MgO, nitrogen-nitrogen pair (NO–NO), charge +2, spin 1, about D2h symmetry, nucleus: Mg with 4 O at 1.91 to 2.17 Å and 2 N at 2.01 to 2.03 Å, 2.01 Å from the atom with the most spin, mean of 2 alike by r²SCAN on HSE06 geometries (remark: the isotropic part lacks core polarization) -> isotropic part of the ²⁵Mg hyperfine tensor 2.89 MHz, b(²⁵Mg) = (A∥ − a)/2 -0.48 MHz